Computed values

We ran r²SCAN+rVV10 with HSE06 band edges on the MoSi2N4/BiI3 vdW heterojunction (remark: this method failed a lab check: barrier for holes) and found that its hole barrier from the lower sheet into the upper is -0.835 eV.
We ran r²SCAN+rVV10 on hexagonal Ti3Al(0001) on top of cubic AlAs(110) (remark: this method failed a lab check: work of separation) and found that its work of separation is 2.33 J/m².
We ran r²SCAN+rVV10 with HSE06 band edges on cubic YNiBi(110) with an orthorhombic Pd3Te2(010) overlayer (remark: this method failed a lab check: a barrier's change between two metals on one substrate) and found that its electron barrier is 0.264 eV and its hole barrier is -0.0450 eV.
When cubic KF(100) with a cubic Au(100) overlayer is calculated with r²SCAN+rVV10 with HSE06 band edges (remark: this method failed a lab check: a barrier's change between two metals on one substrate), the electron barrier is 4.73 eV and the hole barrier is 3.67 eV.